Simulation summary

Calculations on the band of the symmetric Mo-Cl stretch of Cl bonded to Mo (one mode per cell) at the reacting site after the step N-H* + MoCl5 → N-MoCl4* + HCl on β-Si3N4(0001) with NH2 and NH coverages of 6.0 and 6.0 nm⁻² (1.5 nm² cell) with r2SCAN+rVV10 (remark: not checked against measurements; the product may have lower forms; less sure, as it couples to atoms that were held) yield a per-cell infrared absorption intensity for light polarized normal to the surface of 8.0 km/mol.
Calculations on the band of the twist of CH2 bonded to C and Si (mixed with the rock of CH3 bonded to C; the lower in wavenumber of 2 such; one mode per cell) at the reacting site after the step Si-H* + Si(nPr)(OMe)3 → Si-Si(nPr)(OMe)2* + MeOH on H-saturated Si(100)-2×1 (two H per dimer, one on each Si) (1.2 nm² cell) with DFT-PBEsol (remark: not checked against measurements; the product may have lower forms; rough, from few k-points) yield an IR band intensity per simulation cell (sum over both field directions parallel to the surface) of 13 km/mol.
Calculations on the band of the Si-O stretch of OH bonded to Hf and Si (mixed with the motion of the slab's own bonds; one mode per cell) at the reacting site before the step O-HfCl3* + NH3 → O-HfCl2(NH2)* + HCl (earlier: HfCl4 binds at O-H and loses Cl as HCl) on SiO2(101) (α-cristobalite, 4.9 single silanols/nm²) (1.6 nm² cell) with DFT-PBEsol (remark: not checked against measurements; less sure, as it couples to atoms that were held) yield a per-cell infrared absorption intensity for light polarized normal to the surface of 46 km/mol.
Calculations on the band of the twist of SiH2 bonded to two Ge (one mode per cell) at the reacting site before the step Cl* + H* → HCl(g) (with both atoms from the first of two neighbouring top atoms that aren't dimerised (SiH-Cl and SiH-H); each site atom also has an outer H) on otherwise H-covered Ge(001)-2×1, with its top layer of Si (2.6 nm² cell) with rev-vdW-DF2 (remark: not checked against measurements) yield a per-cell infrared absorption intensity for light polarized normal to the surface of 0.0 km/mol.
Calculations on the band of the symmetric C-H stretch of CH3 bonded to Si (3 modes per cell) at the reacting site after the step O-H* + SiMe3(NMe2) → O-SiMe3* + HNMe2 on hydroxylated m-HfO2(-111) with 2.3 terminal and 2.3 bridging OH groups per nm² (1.3 nm² cell) with rev-vdW-DF2 (remark: not checked against measurements; the product may have lower forms) yield a per-cell infrared absorption intensity for light polarized normal to the surface of 1.6 km/mol.
With HSE06-D3(BJ), we obtain for the band of the rock of NH2 bonded to Al (mixed with the Al-N stretch of NH2 bonded to Al; motion of the slab's own bonds; 7 modes per cell) at the reacting site before the step N-H* + HfCl4 → N-HfCl3* + HCl on AlN(10-10), with one NH2 on each top Al and one H on each top N (0.9 nm² cell) (remark: not checked against measurements) a per-cell infrared absorption intensity for light polarized normal to the surface of 82 km/mol.
Calculations on the band of the bend of OH bonded to two Al (the highest in wavenumber of 3 such; 4 modes per cell) at the reacting site before the step O-H* + O-HfCl3* → (O)2HfCl2* + HCl (earlier: HfCl4 binds at O-H and loses Cl as HCl) on hydroxylated (0001) surface of α-Al2O3 at a bridging OH coverage of 15.3 nm⁻² (1.4 nm² cell) with rev-vdW-DF2 (remark: not checked against measurements) yield a per-cell infrared absorption intensity for light polarized normal to the surface of 56 km/mol.
With DFT-PBEsol, we obtain for the band of the in-plane vibration of H bonded to three W (mixed with the up-and-down vibration of H bonded to three W; the higher in wavenumber of 2 such; 2 modes per cell) at the reacting site after the step H2 → H* + H* (H2 dissociates at a bond to H) on uncovered (110) face of tungsten (1.1 nm² cell) (remark: not checked against measurements; the product may have lower forms) a per-cell infrared absorption intensity for light polarized normal to the surface of 0.1 km/mol.